Calculated properties

Calculations on a cobalt-on-platinum substitution (Co_Pt) in tetragonal Pt-Al compound PtAl5 (space group I4/mcm) (1 in 4) with PBEsol (remark: doubtful) yield a density of states N(E) averaged over approximately EF ± 0.4 eV of 0.290 states/eV per atom. Calculations on Pt substituting for Ni (site 1 of 2) in Ni6CuGe (space group P-6m2) (1 in 18) with rVV10 yield a density of states N(E) averaged over approximately EF ± 0.4 eV of 1.210 states/eV per atom, an electron spin polarization in an energy window around EF of -27.31 %, a total spin magnetic moment of the cell of 4.867 μB and a largest local spin magnetic moment μ_spin of 0.357 μB. With PBEsol, we obtain for trigonal manganese hafnium arsenide (MnHfAs2) (space group P-3m1) a density of states N(E) averaged over approximately EF ± 0.4 eV of 0.502 states/eV per atom, an electron spin polarization in an energy window around EF of -10.89 % and a largest local spin magnetic moment μ_spin of 3.191 μB. With r2SCAN, we obtain for a neutral tin-on-tellurium antisite (Sn_Te) (7-fold site) in monoclinic palladium tin telluride (PdSnTe4) (space group P2/m) (24-atom cell) a density of states N(E) averaged over approximately EF ± 0.4 eV of 0.438 states/eV per atom. With r²SCAN+SOC, we obtain for a gallium-on-tin substitution (Ga_Sn) in cubic barium tin nitride (Ba3SnN) (space group Pm-3m) (1 in 8) a density of states N(E) averaged over approximately EF ± 0.4 eV of 1.102 states/eV per atom. Calculations on monoclinic Pt-Cu-Al compound PtCu2Al (space group C2/m) with HSE06 yield a density of states N(E) averaged over approximately EF ± 0.4 eV of 0.236 states/eV per atom. With PBEsol, we obtain for a neutral zinc vacancy (V_Zn) (site 2 of 3) in tetragonal Sr-Zn-In-Al compound Sr2Zn4InAl3 (space group P-4m2) (30-atom cell) a density of states N(E) averaged over approximately EF ± 0.4 eV of 0.413 states/eV per atom. With HSE06, we obtain for a titanium-on-molybdenum substitution (Ti_Mo) (next to 4 Mo and 4 Nb) in orthorhombic Nb-Mo compound Nb7Mo5 (space group Cmmm) (1 in 10) a density of states N(E) averaged over approximately EF ± 0.4 eV of 0.776 states/eV per atom. Calculations on Cu substituting for Ag in Y5Rh2Ag (space group Fmmm) (1 in 4) with PBEsol yield a density of states N(E) averaged over approximately EF ± 0.4 eV of 0.911 states/eV per atom. With HSE06, we obtain for tetragonal zirconium titanium nitride (Zr5Ti3N8) (space group P4/mmm) a density of states N(E) averaged over approximately EF ± 0.4 eV of 0.310 states/eV per atom. Calculations on a neutral nitrogen interstitial (N_i) in rhombohedral zirconium indium telluride (Zr4InTe8) (space group R-3m) (26-atom cell) with r²SCAN+SOC yield a density of states N(E) averaged over approximately EF ± 0.4 eV of 0.334 states/eV per atom. Calculations on VCr5Mo (space group P21/m) with BEEF-vdW yield a density of states N(E) averaged over approximately EF ± 0.4 eV of 0.707 states/eV per atom and an enthalpy of mixing ΔH_mix from the R-3m end members VMo6 and VCr6 of 35.78 meV atom⁻¹. Calculations on trigonal In3AlN3As (space group P3m1) with HSEsol yield a density of states N(E) averaged over approximately EF ± 0.4 eV of 0.054 states/eV per atom. Calculations on tetragonal Cr-Fe-Ru compound Cr12Fe2Ru (space group I4/m) with PBEsol yield a density of states N(E) averaged over approximately EF ± 0.4 eV of 1.119 states/eV per atom, an electron spin polarization in an energy window around EF of 10.09 %, a largest local spin magnetic moment μ_spin of 1.264 μB and an enthalpy of mixing ΔH_mix from the I4/m end members Cr4Ru and Cr4Fe of 0.944 meV atom⁻¹. Calculations on a neutral Pt-on-Th antisite in ThPtIn (space group P-62m) (27-atom cell) with r2SCAN yield a density of states N(E) averaged over approximately EF ± 0.4 eV of 0.528 states/eV per atom. Calculations on a chlorine-on-selenium substitution (Cl_Se) (next to 2 Ir and 1 Ni) in monoclinic iridium nickel selenide (IrNiSe4) (space group C2/m) (1 in 24) with rVV10 yield a density of states N(E) averaged over approximately EF ± 0.4 eV of 0.504 states/eV per atom. With r2SCAN, we obtain for a neutral germanium vacancy (V_Ge) (site 3 of 7) in orthorhombic tin germanide (SnGe13) (space group Imm2) (28-atom cell) (remark: doubtful: a label or description may not fit the structure that was computed) a density of states N(E) averaged over approximately EF ± 0.4 eV of 0.206 states/eV per atom. With HSE06, we obtain for Cd substituting for Au in Pt3Au2 (space group P-3m1) (1 in 14) a density of states N(E) averaged over approximately EF ± 0.4 eV of 0.628 states/eV per atom. Calculations on ZrMo2Se6 (space group P-31c) with SG4 yield a density of states N(E) averaged over approximately EF ± 0.4 eV of 0.527 states/eV per atom. With vdW-DF2, we obtain for a neutral platinum self-interstitial (Pt_i) in tetragonal Mg-Pt-In compound Mg12PtIn3 (space group P4/mmm) (32-atom cell) a density of states N(E) averaged over approximately EF ± 0.4 eV of 0.399 states/eV per atom. With r²SCAN+SOC, we obtain for a gallium-on-platinum substitution (Ga_Pt) in monoclinic platinum palladium nickel germanide (PtPdNi2Ge4) (space group Pm) (1 in 4) a density of states N(E) averaged over approximately EF ± 0.4 eV of 0.344 states/eV per atom. Calculations on orthorhombic Ti-Mo-Ir-Ag compound TiMo5IrAg (space group Pmm2) with r2SCAN yield a density of states N(E) averaged over approximately EF ± 0.4 eV of 0.939 states/eV per atom. With PBEsol, we obtain for a zinc-on-copper substitution (Zn_Cu) (site 1 of 2) in tetragonal Ti2IrNiCu2Al2 (space group P-4m2) (1 in 8) a density of states N(E) averaged over approximately EF ± 0.4 eV of 0.547 states/eV per atom. With r²SCAN+SOC, we obtain for GeSiCSn (space group Pm) a density of states N(E) averaged over approximately EF ± 0.4 eV of 0.135 states/eV per atom. Calculations on a zirconium-on-scandium substitution (Zr_Sc) in tetragonal scandium platinum silicide (ScPt2Si2) (space group P4/nmm) (1 in 8) with r2SCAN yield a density of states N(E) averaged over approximately EF ± 0.4 eV of 0.409 states/eV per atom. With PBEsol, we obtain for tetragonal Mn-Co-Ga compound MnCoGa2 (space group I4/mmm) a density of states N(E) averaged over approximately EF ± 0.4 eV of 0.679 states/eV per atom and a largest local spin magnetic moment μ_spin of 2.607 μB. Calculations on monoclinic Sr-La-Cu compound Sr2LaCu9 (space group C2/m) with r²SCAN+SOC yield a density of states N(E) averaged over approximately EF ± 0.4 eV of 0.505 states/eV per atom. Calculations on a selenium-on-tellurium substitution (Se_Te) in orthorhombic Y4As3Te (space group Pmmm) (1 in 4) with r2SCAN yield a density of states N(E) averaged over approximately EF ± 0.4 eV of 0.234 states/eV per atom. Calculations on an iron-on-rhodium substitution (Fe_Rh) in cubic V-Rh-Cu compound V6RhCu (space group Pm-3) (1 in 4) with BEEF-vdW yield a density of states N(E) averaged over approximately EF ± 0.4 eV of 1.075 states/eV per atom. Calculations on a neutral C vacancy (site 1 of 3) in Ge2SiC (space group Pm) (24-atom cell) with optB88-vdW yield a density of states N(E) averaged over approximately EF ± 0.4 eV of 0.158 states/eV per atom. With r²SCAN+SOC, we obtain for tetragonal Pd-Zn-Bi compound Pd12Zn3Bi (space group P4/mmm) a density of states N(E) averaged over approximately EF ± 0.4 eV of 0.731 states/eV per atom. With optB88-vdW, we obtain for orthorhombic niobium palladium silicide (NbPdSi) (space group Pnma) a density of states N(E) averaged over approximately EF ± 0.4 eV of 0.572 states/eV per atom.